crystal  symmetry  case  functional  remark  relative energy taking the R3̄ atomic ordering with 57% unlike-species pairs as zero [meV atom⁻¹]
La₂NiCdO₆  R3  R3 order with 71% unlike pairs  PBE0  doubtful: it includes the strain energy of another functional's geometry  147.6